Relaxed structures from a DFT study of an O vacancy near the interface of monoclinic ZrO2(001) on amorphous SiO2

They can include metastable forms and reference structures, such as a clean host or a free molecule. Learned potentials proposed many of the starting structures, and made any amorphous part.

A periodic cell (O177Si39Zr50), relaxed in HSE06:
266
Lattice="11.5549 0 0 0.1303 11.6515 0 0 0 26.6745" pbc="T T T"
O 0.548 4.11 0.093
O 8.012 8.884 0.127
O 3.489 11.402 0.106
O 10.621 1.837 0.15
O 1.145 6.797 0.21
O 2.895 8.657 0.164
O 6.233 4.198 0.345
O 2.826 2.294 0.533
O 0.607 9.387 0.536
O 9.757 5.358 0.561
O 7.528 0.254 0.668
Zr 5.77 11.482 0.682
O 5.416 7 0.986
Zr 10.092 9.078 1.009
Zr 3.489 6.781 1.138
Zr 0.824 2.257 1.275
Zr 7.839 4.519 1.271
Zr 9.211 0.795 1.438
Zr 4.804 3.21 1.419
Zr 0.148 5.63 1.614
Zr 2.449 10.183 1.589
Zr 6.862 8.042 1.704
O 1.226 0.326 1.814
O 8.398 2.712 1.838
O 5.909 9.801 1.906
O 10.758 7.421 2.05
O 5.52 1.463 2.398
O 10.21 10.79 2.436
O 7.812 6.217 2.483
O 0.922 3.826 2.588
O 3.328 8.476 2.646
O 8.704 8.732 2.743
O 10.936 1.763 2.782
O 1.852 6.338 2.763
O 3.909 11.066 2.817
O 6.378 4.037 2.858
O 3.615 2.921 3.231
O 8.221 0.578 3.321
O 10.439 5.178 3.266
O 1.267 9.832 3.302
O 6 7.694 3.58
Zr 0.237 0.015 3.698
Zr 7.224 2.321 3.734
Zr 2.686 4.651 3.748
Zr 9.589 7.041 3.75
Zr 4.903 9.452 3.795
Zr 4.023 1.086 4.04
Zr 8.756 10.401 4.122
Zr 10.959 3.395 4.196
Zr 6.373 5.753 4.186
Zr 1.811 8.021 4.175
O 1.97 0.822 4.433
O 8.944 3.07 4.547
O 4.372 5.461 4.502
O 6.735 10.153 4.49
O 11.345 7.617 4.601
O 5.906 1.354 5.066
O 8.277 5.998 5.143
O 10.632 10.66 5.076
O 1.295 3.669 5.153
O 3.682 8.342 5.21
O 11.265 1.479 5.381
O 6.678 3.819 5.424
O 2.095 6.147 5.442
O 9.06 8.455 5.408
O 4.444 10.828 5.387
O 3.626 2.102 5.916
O 1.385 9.07 5.946
O 10.577 4.449 5.992
O 8.362 11.414 5.958
O 6.008 6.644 6.096
Zr 1.619 1.766 6.326
Zr 6.355 11.064 6.337
Zr 8.553 4.101 6.388
Zr 3.967 6.423 6.423
Zr 10.955 8.694 6.387
Zr 9.989 0.432 6.741
Zr 5.362 2.788 6.743
Zr 0.78 5.116 6.818
Zr 7.761 7.414 6.816
Zr 3.145 9.753 6.785
O 6.786 9.206 7.135
O 2.176 11.555 7.077
O 9.06 2.272 7.179
O 4.408 4.584 7.176
O 11.422 6.923 7.278
O 6.247 1.081 7.689
O 10.962 10.38 7.673
O 1.658 3.404 7.754
O 8.631 5.723 7.803
O 4.029 8.042 7.809
O 0.122 1.303 7.997
O 7.094 3.661 8.033
O 4.847 10.61 7.974
O 2.484 5.971 8.074
O 9.448 8.264 8.078
O 2.022 9.392 8.538
O 8.887 0.096 8.552
O 4.303 2.463 8.568
O 11.236 4.756 8.658
O 6.718 7.105 8.724
Zr 7.984 1.903 8.946
Zr 1.107 11.22 8.924
Zr 3.349 4.255 9.015
Zr 5.724 8.891 8.987
Zr 10.318 6.58 9.119
Zr 4.738 0.621 9.316
Zr 0.159 2.936 9.415
Zr 9.454 9.934 9.384
Zr 7.161 5.265 9.467
Zr 2.512 7.634 9.486
O 2.732 0.262 9.706
O 7.462 9.617 9.772
O 9.719 2.453 9.93
O 5.147 4.942 9.906
O 0.537 7.176 9.959
O 11.331 10.238 10.23
O 6.629 0.868 10.287
O 2.024 3.22 10.348
O 9.017 5.427 10.436
O 4.443 7.818 10.428
O 0.48 1.003 10.606
O 7.405 3.325 10.572
O 5.197 10.313 10.559
O 2.865 5.646 10.669
O 9.782 7.97 10.79
O 4.35 1.644 11.103
O 2.121 8.927 11.14
O 9.035 11.053 11.178
O 11.333 3.919 11.294
Zr 2.339 1.223 11.579
Zr 9.284 3.668 11.637
O 6.752 6.196 11.58
Zr 4.75 5.979 11.668
Zr 7.121 10.552 11.655
Zr 6.173 2.232 11.824
Zr 0.11 8.327 11.758
Zr 3.87 9.552 11.93
Zr 10.83 11.64 11.88
Zr 1.567 4.638 12.068
O 7.594 8.847 12.429
O 3.042 11.239 12.372
O 5.035 3.884 12.535
Zr 8.47 7.111 12.465
O 1.47 6.94 12.599
O 11.076 9.923 12.73
O 7.242 0.7 12.923
O 9.688 1.657 12.879
O 2.568 2.923 12.903
O 4.008 7.794 13.042
O 7.67 3.101 13.083
O 9.428 4.988 13.142
O 5.491 10.621 13.128
O 0.673 0.622 13.223
O 10.563 7.126 13.249
O 3.306 5.461 13.302
O 4.791 1.617 13.648
Si 4.031 3.129 13.587
Si 2.725 6.949 13.614
Si 8.284 1.728 13.696
O 0.473 4.838 13.675
Si 10.671 5.63 13.982
Si 5.042 0.068 14.272
O 1.578 9.875 14.304
O 8.143 7.016 14.45
Si 0.804 11.334 14.527
O 3.965 3.594 15.088
O 2.294 7.457 15.092
O 10.858 11.058 15.122
O 3.918 11.172 15.087
O 8.191 1.7 15.32
O 6.133 0.255 15.435
O 10.507 5.406 15.581
Si 1.626 8.853 15.577
O 9.065 9.146 15.692
O 1.484 0.343 15.785
Si 8.317 7.705 15.884
O 11.65 8.719 16.058
Si 10.455 9.83 16.111
Si 6.89 1.386 16.287
Si 2.912 11.184 16.332
O 5.99 2.729 16.527
Si 4.601 3.585 16.558
O 6.873 7.897 16.561
O 2.515 9.641 16.689
O 4.761 5.142 16.938
Si 10.361 5.853 17.124
O 9.129 6.89 17.053
O 3.476 2.923 17.5
O 3.404 0.278 17.607
O 0.169 6.571 17.615
O 10.35 10.404 17.6
O 7.223 0.745 17.732
O 4.633 7.726 17.725
Si 6.13 8.358 17.901
O 6.353 9.949 17.988
Si 4.21 6.187 18.051
O 10.128 4.68 18.261
O 2.627 6.078 18.258
Si 3.058 1.656 18.391
O 1.49 1.66 18.741
Si 7.074 11.166 18.776
Si 1.179 6.431 18.86
Si 10.131 10.701 19.158
O 6.654 7.756 19.326
O 4.962 5.736 19.405
O 8.526 10.795 19.419
O 10.779 0.412 19.524
O 3.982 1.724 19.694
Si 10.791 4.401 19.746
O 1.252 7.803 19.69
O 0.61 5.261 19.82
Si 0.378 1.469 19.908
O 6.007 11.519 19.936
O 10.813 9.522 20.043
O 11.16 2.869 20.053
Si 6.143 6.491 20.192
O 7.384 5.5 20.413
O 1.82 10.201 20.515
Si 0.705 9.015 20.579
Si 4.827 0.811 20.714
O 9.806 4.838 20.956
O 1.18 0.984 21.253
O 5.791 1.792 21.543
O 3.686 -0.001 21.571
Si 8.355 5.022 21.609
O 5.495 6.872 21.638
Si 2.215 11.323 21.631
O 5.229 4.26 22.15
O 0.564 8.573 22.137
O 7.75 3.613 22.198
Si 6.247 3.033 22.444
Si 5.086 5.763 22.746
O 8.371 6.195 22.754
O 1.761 10.693 23.077
O 3.622 5.929 23.358
Si 0.792 9.425 23.494
O 6.095 2.442 23.954
O 6.106 5.887 23.991
Si 7.51 6.646 24.066
O 10.922 9.918 24.052
O 7.247 8.217 24.317
O 10.236 0.7 24.443
O 11.34 2.999 24.52
O 1.752 4.667 24.468
O 8.409 10.467 24.571
O 3.573 1.409 24.676
Si 3.259 5.146 24.737
O 1.387 8.503 24.684
O 10.842 5.534 24.851
Si 9.928 10.852 24.894
Si 4.857 2.397 24.972
O 4.206 3.861 25
Si 0.357 4.374 25.159
Si 11.21 1.618 25.304
O 8.275 6.071 25.376
Si 7.394 9.468 25.358
O 1.16 1.077 25.744
O 6.063 10.266 25.774
Si 9.811 6.259 25.861
O 3.461 6.042 26.02
Si 2.792 1.085 26.063
O 10.234 7.778 26.091
Si 1.396 8.285 26.285
O 5.289 1.823 26.439
O 10.061 10.838 26.513

A periodic cell (O177Si39Zr50, charge -1, net moment 1 μB), relaxed in HSE06:
266
Lattice="11.5549 0 0 0.1303 11.6515 0 0 0 26.6745" pbc="T T T"
O 10.628 1.819 0.143
O 0.554 4.074 0.07
O 8.01 8.87 0.117
O 3.507 11.417 0.118
O 1.213 6.84 0.214
O 2.922 8.714 0.161
O 6.244 4.219 0.352
O 2.822 2.303 0.513
O 0.611 9.406 0.534
O 9.758 5.336 0.555
O 7.531 0.257 0.658
Zr 5.77 11.48 0.69
O 5.367 7.055 0.94
Zr 10.09 9.056 1.015
Zr 3.381 6.723 1.142
Zr 0.828 2.263 1.277
Zr 7.857 4.516 1.278
Zr 9.213 0.787 1.437
Zr 4.806 3.236 1.423
Zr 0.219 5.621 1.596
Zr 2.454 10.189 1.596
Zr 6.812 8.009 1.666
O 1.23 0.337 1.818
O 8.398 2.698 1.845
O 5.909 9.815 1.911
O 10.77 7.422 2.044
O 5.519 1.469 2.396
O 10.21 10.786 2.434
O 7.795 6.215 2.47
O 0.908 3.799 2.608
O 3.303 8.497 2.663
O 8.707 8.727 2.742
O 10.92 1.757 2.781
O 1.803 6.375 2.849
O 3.91 11.078 2.827
O 6.386 4.025 2.868
O 3.607 2.925 3.215
O 8.209 0.559 3.317
O 10.429 5.169 3.269
O 1.254 9.846 3.309
O 5.972 7.681 3.571
Zr 0.228 0.018 3.693
Zr 7.223 2.309 3.73
Zr 2.7 4.673 3.721
Zr 9.597 7.029 3.725
Zr 4.894 9.445 3.787
Zr 4.018 1.096 4.032
Zr 8.75 10.382 4.111
Zr 10.953 3.405 4.186
Zr 6.347 5.754 4.175
Zr 1.813 8.036 4.181
O 1.967 0.83 4.439
O 6.729 10.138 4.501
O 8.939 3.059 4.555
O 4.377 5.405 4.586
O 11.332 7.631 4.61
O 5.897 1.345 5.067
O 8.261 5.991 5.134
O 10.621 10.655 5.077
O 1.284 3.671 5.166
O 3.685 8.338 5.229
O 11.26 1.471 5.386
O 6.674 3.805 5.435
O 9.046 8.453 5.415
O 4.437 10.824 5.392
O 2.094 6.151 5.473
O 3.623 2.116 5.916
O 10.569 4.455 5.997
O 1.379 9.081 5.967
O 8.355 11.417 5.958
O 6.005 6.66 6.101
Zr 1.613 1.776 6.316
Zr 6.35 11.065 6.329
Zr 8.547 4.104 6.376
Zr 3.962 6.418 6.435
Zr 10.947 8.695 6.38
Zr 9.98 0.432 6.73
Zr 5.355 2.791 6.741
Zr 0.779 5.115 6.808
Zr 7.755 7.413 6.8
Zr 3.143 9.755 6.784
O 6.785 9.211 7.148
O 2.177 11.562 7.088
O 9.057 2.273 7.185
O 4.424 4.589 7.22
O 11.415 6.923 7.284
O 6.245 1.088 7.692
O 10.957 10.389 7.677
O 1.659 3.411 7.766
O 8.627 5.731 7.804
O 4.026 8.05 7.828
O 0.119 1.312 8.001
O 7.096 3.667 8.04
O 4.846 10.616 7.981
O 2.483 5.974 8.093
O 9.447 8.27 8.086
O 8.879 0.097 8.555
O 4.294 2.457 8.577
O 2.02 9.398 8.551
O 11.229 4.757 8.666
O 6.71 7.104 8.733
Zr 7.982 1.906 8.939
Zr 1.103 11.225 8.917
Zr 3.348 4.255 9.02
Zr 5.724 8.892 8.984
Zr 10.318 6.582 9.11
Zr 4.738 0.621 9.313
Zr 0.158 2.939 9.41
Zr 9.452 9.94 9.376
Zr 7.158 5.266 9.459
Zr 2.512 7.639 9.483
O 2.732 0.257 9.718
O 7.463 9.613 9.783
O 9.718 2.454 9.938
O 5.148 4.94 9.924
O 0.534 7.185 9.962
O 11.326 10.236 10.234
O 6.626 0.866 10.291
O 2.019 3.214 10.361
O 9.008 5.43 10.441
O 4.438 7.815 10.442
O 0.478 1.002 10.608
O 7.402 3.325 10.574
O 5.197 10.31 10.565
O 2.861 5.641 10.68
O 9.779 7.966 10.802
O 4.35 1.645 11.112
O 2.117 8.934 11.15
O 9.033 11.058 11.182
O 11.33 3.927 11.3
Zr 2.339 1.22 11.576
Zr 9.282 3.674 11.63
O 6.75 6.205 11.598
Zr 4.75 5.984 11.669
Zr 7.122 10.55 11.653
Zr 6.174 2.233 11.82
Zr 0.109 8.331 11.755
Zr 3.865 9.555 11.931
Zr 10.828 11.64 11.875
Zr 1.567 4.635 12.067
O 7.604 8.852 12.442
O 3.047 11.245 12.391
O 5.036 3.88 12.543
Zr 8.474 7.113 12.454
O 1.467 6.945 12.602
O 11.08 9.929 12.738
O 7.239 0.701 12.928
O 9.689 1.654 12.886
O 2.566 2.921 12.91
O 7.671 3.103 13.085
O 9.431 4.989 13.145
O 4.002 7.809 13.059
O 5.495 10.616 13.134
O 0.671 0.625 13.225
O 3.307 5.468 13.308
O 10.566 7.13 13.256
Si 4.03 3.123 13.586
Si 2.722 6.954 13.615
O 4.787 1.611 13.66
Si 8.284 1.729 13.693
O 0.477 4.841 13.683
Si 10.673 5.632 13.98
Si 5.042 0.062 14.273
O 1.576 9.875 14.31
O 8.15 7.014 14.451
Si 0.802 11.335 14.523
O 3.965 3.595 15.087
O 2.285 7.454 15.099
O 10.858 11.063 15.13
O 3.924 11.157 15.097
O 8.19 1.701 15.321
O 6.13 0.252 15.441
O 10.507 5.405 15.582
Si 1.619 8.851 15.579
O 9.059 9.155 15.697
O 1.487 0.343 15.782
Si 8.321 7.705 15.88
O 11.643 8.72 16.062
Si 10.451 9.834 16.113
Si 6.89 1.385 16.285
Si 2.91 11.179 16.331
O 5.99 2.728 16.53
Si 4.601 3.584 16.554
O 6.876 7.889 16.561
O 2.505 9.639 16.696
O 4.762 5.142 16.935
Si 10.366 5.859 17.121
O 9.139 6.902 17.055
O 3.476 2.922 17.496
O 3.4 0.275 17.608
O 0.177 6.572 17.613
O 10.348 10.408 17.603
O 7.227 0.745 17.732
O 4.638 7.726 17.727
Si 6.138 8.353 17.9
Si 4.216 6.187 18.05
O 6.365 9.944 17.985
O 10.131 4.689 18.261
O 2.633 6.079 18.261
Si 3.059 1.655 18.387
O 1.49 1.665 18.735
Si 7.077 11.166 18.774
Si 1.185 6.437 18.859
Si 10.133 10.705 19.16
O 6.662 7.75 19.324
O 4.971 5.731 19.398
O 8.528 10.8 19.424
O 10.78 0.418 19.524
O 3.985 1.727 19.689
Si 10.795 4.409 19.745
O 1.257 7.811 19.684
O 0.615 5.267 19.819
Si 0.381 1.475 19.904
O 6.002 11.514 19.927
O 11.162 2.874 20.045
O 10.818 9.527 20.044
Si 6.152 6.483 20.191
O 7.394 5.491 20.401
O 1.823 10.212 20.506
Si 0.712 9.021 20.579
Si 4.831 0.815 20.709
O 9.813 4.844 20.956
O 1.185 0.995 21.246
O 5.806 1.79 21.528
O 3.688 0.005 21.565
Si 8.359 5.023 21.608
O 5.504 6.865 21.632
Si 2.216 11.332 21.628
O 5.249 4.255 22.132
O 0.579 8.578 22.133
O 7.764 3.607 22.192
Si 6.259 3.027 22.443
Si 5.09 5.753 22.741
O 8.368 6.2 22.741
O 1.757 10.704 23.067
O 3.619 5.914 23.327
Si 0.795 9.432 23.494
O 6.109 2.422 23.943
O 6.113 5.877 23.981
O 10.918 9.91 24.038
Si 7.512 6.647 24.066
O 7.237 8.216 24.307
O 10.24 0.685 24.437
O 1.753 4.651 24.445
O 11.344 2.976 24.501
O 8.41 10.454 24.56
O 3.589 1.39 24.671
Si 3.261 5.134 24.718
O 1.408 8.527 24.679
O 10.852 5.518 24.847
O 4.215 3.846 24.937
Si 9.926 10.84 24.895
Si 4.867 2.386 24.966
Si 0.362 4.35 25.145
Si 11.22 1.6 25.3
O 8.29 6.067 25.359
Si 7.392 9.463 25.359
O 1.17 1.05 25.72
O 6.066 10.272 25.768
Si 9.823 6.241 25.865
O 3.497 6.023 25.986
Si 2.797 1.084 26.06
O 10.247 7.76 26.09
Si 1.435 8.33 26.286
O 5.299 1.841 26.438
O 10.058 10.823 26.508

A periodic cell (O177Si39Zr50, charge -2), relaxed in HSE06:
266
Lattice="11.5549 0 0 0.1303 11.6515 0 0 0 26.6745" pbc="T T T"
O 10.837 1.703 0.133
O 0.497 4.097 0.126
O 8.034 8.881 0.108
O 3.502 11.353 0.075
O 2.565 2.185 0.219
O 1.175 6.775 0.18
O 2.903 8.649 0.174
O 6.357 4.311 0.346
O 9.779 5.376 0.544
O 0.613 9.372 0.539
O 7.556 0.3 0.651
Zr 5.789 11.539 0.72
O 5.432 7.158 0.807
Zr 10.101 9.058 1
Zr 3.529 6.737 1.149
Zr 0.905 2.312 1.343
Zr 7.962 4.539 1.31
Zr 9.272 0.794 1.413
Zr 4.946 3.378 1.471
Zr 0.208 5.639 1.622
Zr 2.459 10.181 1.58
Zr 6.846 8.048 1.678
O 1.259 0.333 1.832
O 8.491 2.693 1.822
O 5.958 9.865 1.93
O 10.743 7.414 2.034
O 5.58 1.494 2.424
O 7.799 6.256 2.438
O 10.241 10.778 2.408
O 0.882 3.846 2.676
O 3.339 8.518 2.658
O 8.715 8.745 2.746
O 10.94 1.752 2.806
O 1.783 6.421 2.804
O 3.931 11.104 2.798
O 6.485 3.988 2.878
O 3.545 2.876 3.085
O 10.375 5.163 3.241
O 8.248 0.546 3.293
O 1.275 9.843 3.309
Zr 2.79 4.706 3.541
O 5.948 7.707 3.548
Zr 0.25 0.015 3.688
Zr 7.253 2.268 3.746
Zr 9.559 7.02 3.734
Zr 4.9 9.47 3.782
Zr 4.03 1.114 4.007
Zr 6.197 5.744 4.126
Zr 8.763 10.386 4.105
Zr 10.966 3.413 4.214
Zr 1.825 8.03 4.185
O 1.98 0.835 4.446
O 6.742 10.142 4.516
O 8.956 3.039 4.576
O 11.319 7.636 4.601
O 4.359 5.241 4.772
O 5.898 1.332 5.069
O 8.22 5.993 5.115
O 10.619 10.661 5.072
O 1.267 3.672 5.223
O 3.685 8.349 5.232
O 11.272 1.474 5.398
O 6.677 3.777 5.445
O 9.035 8.456 5.416
O 4.436 10.834 5.39
O 2.077 6.211 5.486
O 3.632 2.156 5.887
O 8.356 11.449 5.949
O 10.553 4.509 5.983
O 1.371 9.105 5.962
O 5.967 6.704 6.079
Zr 1.623 1.807 6.308
Zr 6.35 11.082 6.324
Zr 8.533 4.128 6.354
Zr 10.944 8.698 6.369
Zr 3.94 6.406 6.455
Zr 9.981 0.449 6.724
Zr 5.346 2.816 6.742
Zr 0.787 5.121 6.791
Zr 7.723 7.41 6.766
Zr 3.136 9.764 6.779
O 2.189 11.58 7.102
O 9.068 2.294 7.199
O 6.788 9.227 7.159
O 4.47 4.617 7.321
O 11.414 6.936 7.286
O 6.241 1.112 7.694
O 10.952 10.406 7.673
O 1.668 3.426 7.795
O 8.612 5.751 7.793
O 4.01 8.071 7.847
O 0.119 1.328 8.009
O 7.099 3.68 8.048
O 4.846 10.63 7.982
O 2.476 5.978 8.107
O 9.445 8.281 8.089
O 8.865 0.103 8.551
O 4.264 2.448 8.579
O 2.002 9.405 8.55
O 11.215 4.76 8.657
O 6.681 7.101 8.724
Zr 7.982 1.919 8.93
Zr 1.1 11.237 8.91
Zr 3.343 4.259 9.04
Zr 5.719 8.899 8.975
Zr 10.312 6.59 9.093
Zr 4.733 0.629 9.312
Zr 0.155 2.951 9.41
Zr 7.148 5.272 9.447
Zr 9.445 9.95 9.363
Zr 2.505 7.652 9.481
O 2.731 0.247 9.74
O 7.462 9.606 9.797
O 9.717 2.455 9.952
O 5.15 4.929 9.97
O 0.526 7.194 9.964
O 11.314 10.24 10.231
O 6.618 0.871 10.293
O 2.007 3.212 10.387
O 8.993 5.431 10.43
O 4.428 7.816 10.455
O 0.475 1.005 10.613
O 7.397 3.329 10.575
O 5.194 10.312 10.569
O 2.853 5.643 10.694
O 9.772 7.96 10.817
O 4.345 1.657 11.12
O 2.107 8.947 11.153
O 9.026 11.07 11.181
O 11.322 3.953 11.301
Zr 2.335 1.223 11.579
Zr 9.275 3.69 11.62
O 6.747 6.231 11.62
Zr 4.749 5.994 11.678
Zr 7.118 10.556 11.651
Zr 6.17 2.243 11.817
Zr 0.1 8.335 11.753
Zr 3.855 9.565 11.93
Zr 10.821 11.645 11.869
Zr 1.563 4.638 12.073
O 3.049 11.255 12.416
Zr 8.471 7.128 12.459
O 7.618 8.873 12.468
O 5.036 3.883 12.568
O 1.459 6.957 12.611
O 11.08 9.938 12.741
O 7.231 0.71 12.93
O 9.688 1.654 12.893
O 2.561 2.924 12.925
O 7.671 3.112 13.085
O 9.425 5.003 13.142
O 3.989 7.834 13.077
O 5.493 10.615 13.141
O 0.663 0.63 13.232
O 3.305 5.484 13.319
O 10.563 7.142 13.28
Si 4.026 3.119 13.596
Si 2.715 6.967 13.621
O 4.781 1.61 13.673
Si 8.281 1.736 13.689
O 0.473 4.849 13.695
Si 10.666 5.637 13.984
Si 5.036 0.061 14.275
O 1.57 9.875 14.321
O 8.144 7.015 14.468
Si 0.794 11.335 14.523
O 3.951 3.588 15.1
O 2.279 7.456 15.112
O 10.852 11.059 15.138
O 3.924 11.158 15.113
O 8.184 1.708 15.319
O 6.128 0.249 15.445
O 10.487 5.389 15.587
Si 1.615 8.854 15.589
O 9.055 9.151 15.724
O 1.479 0.344 15.786
Si 8.318 7.7 15.894
O 11.64 8.719 16.078
Si 10.45 9.833 16.123
Si 6.888 1.384 16.282
Si 2.902 11.185 16.339
O 5.985 2.725 16.539
Si 4.598 3.584 16.56
O 6.874 7.883 16.582
O 2.498 9.645 16.707
O 4.761 5.143 16.936
Si 10.356 5.841 17.125
O 9.134 6.891 17.07
O 3.477 2.931 17.515
O 3.39 0.282 17.618
O 0.174 6.548 17.609
O 10.354 10.416 17.611
O 7.233 0.742 17.727
O 4.631 7.725 17.739
Si 6.133 8.349 17.918
O 6.361 9.941 18.003
Si 4.211 6.183 18.054
O 10.123 4.673 18.272
O 2.628 6.069 18.265
Si 3.062 1.662 18.404
O 1.493 1.678 18.757
Si 7.082 11.169 18.776
Si 1.177 6.422 18.859
Si 10.137 10.704 19.168
O 6.65 7.744 19.342
O 4.964 5.722 19.401
O 8.531 10.801 19.426
O 10.785 0.415 19.535
O 3.997 1.734 19.7
O 1.242 7.799 19.677
Si 10.783 4.4 19.761
O 0.606 5.256 19.825
Si 0.384 1.471 19.924
O 6.018 11.533 19.931
O 10.81 9.519 20.047
O 11.159 2.867 20.071
Si 6.141 6.471 20.203
O 7.382 5.476 20.404
O 1.816 10.198 20.482
Si 0.706 9.008 20.58
Si 4.84 0.817 20.723
O 9.798 4.84 20.966
O 1.193 0.972 21.255
O 3.826 11.63 21.541
O 5.802 1.779 21.569
Si 8.343 5.022 21.624
O 5.488 6.851 21.64
Si 2.228 11.302 21.615
O 5.241 4.243 22.138
O 0.575 8.559 22.13
O 7.754 3.608 22.215
Si 6.25 3.023 22.485
O 8.34 6.218 22.735
Si 5.076 5.739 22.753
O 1.801 10.645 23.04
O 3.604 5.9 23.329
Si 0.797 9.419 23.495
O 6.101 2.444 23.99
O 6.104 5.862 23.987
O 10.922 9.947 23.992
Si 7.49 6.657 24.075
O 7.185 8.219 24.319
O 10.155 0.713 24.435
O 11.492 2.894 24.542
O 1.725 4.724 24.496
O 8.398 10.428 24.526
O 3.665 1.284 24.615
Si 3.249 5.142 24.739
O 1.385 8.51 24.686
O 10.802 5.429 24.827
O 4.151 3.814 24.926
Si 9.905 10.843 24.863
Si 4.834 2.37 24.997
Si 11.316 1.467 25.248
Si 0.36 4.316 25.19
O 1.174 0.644 25.343
O 8.297 6.093 25.346
Si 7.379 9.472 25.366
Si 9.835 6.248 25.834
O 6.081 10.309 25.795
Si 2.709 0.906 25.888
O 3.544 6.047 25.98
O 10.277 7.764 26.043
Si 1.416 8.274 26.294
O 5.259 1.909 26.496
O 10.057 10.804 26.474
